Simulation summary

r2SCAN meta-GGA run on Pt2CuSn (#123) finished: mean interband ε″ (800–2500 nm) = 14
r2SCAN shifted to the HSE06 gap run on Li4Tb3BiSe8 (#166) finished: ordinary refractive index at 589 nm = 2.94, c-axis refractive index at 589 nm = 2.78